low-density a-InGaZnO4 (ρ = 5.24 g/cm³), In atom (neighbours O at 2.05, 2.07, 2.17, 2.19, 2.34 and 2.42 Å; nearest metal Zn at 3.02 Å), sample 5, generated by quenching, no defect introduced
functional: LAK ΔSCF on r²SCAN geometries
remark: not checked against measurements; a learned potential made the glass
core-electron binding energy shift ΔCEBE of In 3d from the In mean in the defect-free film: 0.19 eV

the gas-phase dissociation GeFBr3 → GeFBr2 + Br
functional: ωB97M-V//ωB97X-D3(BJ)
remark: not checked against measurements
energy required to break the bond at T = 0 K: 3.07 eV

gaseous CrF2, name: chromium difluoride
functional: binary-encounter-Bethe (BEB) theory on Hartree-Fock orbitals with an ωB97M-V threshold
remark: not checked against measurements; Hartree-Fock's electronic state may differ from DFT's
maximum total ionisation cross section by electron impact: 5.16 Å²
electron energy at which the ionization cross section peaks: 119 eV

aqueous equilibrium [Ce(H2O)8]³⁺ + HPO4²⁻ ⇌ [Ce(HPO4)(H2O)8]⁺, ligand, in any protonation state: phosphate
functional: r²SCAN-D4/SMD//B3LYP-D4 with 12 explicit outer waters
remark: the same calculation in ωB97M-V/SMD missed its lab check; the method's mean absolute error on like measurements is 1.9 log units; Ce's f orbital was held fixed, which can move it by several kJ/mol
binding constant expressed as log10 K at 25 °C: 5.9

the gas-phase reaction TaF5(NMe3) → TaF5 + NMe3
functional: a collision-limit estimate on ωB97M-V//PBE0-D3(BJ)
remark: not checked against measurements
upper limit of log10 k∞ (k∞ in s⁻¹) at 200 °C: 2.5
upper limit of log10 k∞ (k∞ in s⁻¹) at 300 °C: 5.1
upper limit of log10 k∞ (k∞ in s⁻¹) at 400 °C: 7.0

vapor-phase conversion of RhCl(CO)2 into RhH(NH2)Cl(CO)2 via NH3 oxidative addition
functional: transition-state theory with Eckart tunneling on r²SCAN-D4//ωB97X-D3(BJ)
remark: the same calculation in ωB97M-V missed its lab check on rates; may be far slower at low pressure; the pair may be trapped as a complex
log10 k at 100 °C (high-pressure limit, k in cm³ molecule⁻¹ s⁻¹): -18.3
log10 k at 200 °C (high-pressure limit, k in cm³ molecule⁻¹ s⁻¹): -17.4
log10 k at 300 °C (high-pressure limit, k in cm³ molecule⁻¹ s⁻¹): -16.7
log10 k at 400 °C (high-pressure limit, k in cm³ molecule⁻¹ s⁻¹): -16.1

the gas-phase dissociative ionization e⁻ + Et2S → CH3CH2SCH2 + CH3⁺ + 2 e⁻, parent molecule: diethyl sulfide
functional: B2GP-PLYP-D3(BJ)//ωB97X-D3(BJ)
remark: not checked against measurements
thermochemical threshold E_th(0 K): 13.13 eV

vacuum-separated HfO2 (110) slab containing 2 cation planes and constructed from the tetragonal structure (space group P42/nmc), indices referred to a 3.6 × 3.6 × 5.2 Å cell, in-plane lattice parameters optimized, as-cut areas used, clean surfaces, symmetry-constrained
functional: r²SCAN+rVV10
remark: not checked against measurements; the film left that phase as it relaxed, and what it became depends on the search
lower principal in-plane strain from the bulk's lattice (positive if tensile): -13.15 %
higher principal in-plane strain from the bulk's lattice (positive if tensile): -11.12 %
energy gained by relaxing the in-plane lattice: 512.1 meV per cation

BCl3 adsorbed on W(110)-(2×1)-O with 0.5 ML O in threefold hollows, 0.88 intact molecules per nm²
functional: rev-vdW-DF2
remark: at best metastable, as a reacted form is lower in r2SCAN+rVV10
shortest bond length between an B atom of the adsorbate and an O atom of the surface: 1.45 angstrom

S substituting for one Ir atom in the outermost plane of stepped Ir(211), S moves off-site on relaxation
functional: r²SCAN+rVV10 on rescaled rev-vdW-DF2 geometries
remark: the same calculation in rev-vdW-DF2 missed its lab check on pure metals
reaction energy for substituting S for Ir, consuming H2S(g) and releasing H2(g) and Ir(s): -1.82 eV
segregation energy E_seg with respect to the same type of site at a depth of 4.6 Å (negative if this site is favoured): -4.53 eV

bimolecular gas-phase exchange AlH(CH3)2 + AlI3 → AlH(CH3)I + Al(CH3)I2
functional: collision theory for hard spheres 5 Å across
remark: not checked against measurements; no saddle was found, and the real rate may be far lower
common logarithm of an upper bound on the second-order rate coefficient in cm³ molecule⁻¹ s⁻¹ at 100 °C in the infinite-pressure limit: -9.5
common logarithm of an upper bound on the second-order rate coefficient in cm³ molecule⁻¹ s⁻¹ at 200 °C in the infinite-pressure limit: -9.5
common logarithm of an upper bound on the second-order rate coefficient in cm³ molecule⁻¹ s⁻¹ at 300 °C in the infinite-pressure limit: -9.4
common logarithm of an upper bound on the second-order rate coefficient in cm³ molecule⁻¹ s⁻¹ at 400 °C in the infinite-pressure limit: -9.4

Co substituting for Rh at the Σ3 (111)[1-10] symmetric tilt grain boundary in CsCl-type RhAl, most stable site, one solute atom per 0.61 nm²
functional: r²SCAN
shortest Co–Al interatomic distance involving the solute: 2.50 angstrom
shortest Co–Rh interatomic distance involving the solute: 2.98 angstrom
atomic magnetic moment of the Co solute, Hirshfeld partitioning: 1.22 Bohr magnetons
Voronoi polyhedral volume of the Co solute atom: 14.0 Å³

gaseous AlCl3(NHMe2), name: trichloro(dimethylamine)aluminium
functional: ωB97M-V//ωB97X-D3(BJ)
remark: the ion is at best metastable
Al 3s AO contribution to the excess-electron MO (optimized anion): 38 %
Al 3p AO contribution to the excess-electron MO (optimized anion): 26 %
Cl 3p AO contribution to the excess-electron MO (optimized anion): 24 %
weight of the relaxed anion's excess-electron orbital outside the span of the occupied free-atom shells: 9 %
r_rms of the extra electron's orbital in the relaxed anion: 2.2 angstrom

perovskite SrHfO3 with 2 Nb for Hf and 1 Sr vacancy in 8 formula units, lowest arrangement found, stress-free, space group P1
functional: r²SCAN+rVV10
remark: not checked against measurements
effective CN of Hf atoms: 6
maximum Hf displacement from the ideal position: 0.06 angstrom
average distance from Nb to its bonded neighbors: 1.992 angstrom
shortest nearest-neighbour bond length at Nb sites: 1.944 angstrom
effective CN of Nb atoms: 6
maximum Nb displacement from the ideal position: 0.04 angstrom

2H-AlN, B_Al, q = 0, C3v
functional: r²SCAN
mean B–N distance (defect B to 4 N neighbours): 1.680 angstrom
total magnetic moment (spin contribution): 0 Bohr magnetons

Ge substituting for one Mo atom 2.3 Å beneath the stepped Mo(321) surface
functional: rev-vdW-DF2
remark: this method missed its lab check on pure metals
substitutional energy of Ge at the Mo site (μ_Ge and μ_Mo from the pure solids): 0.23 eV
segregation energy E_seg with respect to the same type of site at a depth of 4.0 Å (negative if this site is favoured): 0.10 eV